Computed values

Crystal, Space group, Case, Theory, Remark, Result, experimental value
HfZr3Se6Te2, #156, "+1.5% biaxial strain in (0001), no Poisson relaxation", r²SCAN+D3(BJ), -, mean nearest-neighbour (NN) spacing 2.731 angstrom; shortest center-to-vertex distance in the Te coordination polyhedron 2.888 angstrom; longest center-to-vertex distance in the Te coordination polyhedron 2.913 angstrom, -
CaAl3Au4, #123, lattice fixed to that of CaMg3Au4, r²SCAN, -, density of electronic states g(E) within roughly 0.2 eV on either side of the Fermi level 0.329 states/eV per atom, -
BaSn2O3, #15, strained +0.75% in shear between [001] and [010], r²SCAN, -, mean nearest-neighbour (NN) spacing 2.162 angstrom; shortest center-to-vertex distance in the Ba coordination polyhedron 2.633 angstrom; longest center-to-vertex distance in the Ba coordination polyhedron 2.707 angstrom, -
AuCrS2, R-3m, -, HSE, -, net spin moment 0.0 μB/atom, -
Ba2OsBiO6, #148, "+1.5% [1-100] uniaxial strain, lateral dimensions fixed", HSE, not the ground state, lowest Γ-point phonon frequency excluding acoustic modes (imaginary reported as negative) 43.20 1/cm, -
InAl5As3P3, #156, "-3% biaxial strain in (0001), no Poisson relaxation", GGA-PBEsol, -, calculated lowest direct bandgap 1.270 eV, -
MoVS4, #10, -, BEEF-vdW, doubtful: it relaxed to a cell whose proportions differ from the given one's by over 8%, average volume per atom 19 Å3/atom, -
Cu3Au-type MnZn3, -, -, HSE, not the ground state, density of electronic states g(E) within roughly 0.2 eV on either side of the Fermi level 0.371 states/eV per atom; degree of spin polarisation around E_F -44.83 %; largest single-site spin moment (m_max) 4.185 μB, "MnZn3 (α): ordered moment 2.5 μB (for Mn, neutron diffraction)"
Mg3Hg2O5, #12, -, HSE, -, average volume per atom 11 Å3/atom, -
MgPb3SnS5, #160, -, DFT-LDA, -, ΔH_f -0.7 eV per atom, -
Mg4STe3, #8, -, PBEsol+D3(BJ), -, average volume per atom 29 Å3/atom, -
GeSiC, #156, at a pressure of 3 GPa, HSE12s, -, density of electronic states g(E) within roughly 0.2 eV on either side of the Fermi level 0.147 states/eV per atom, -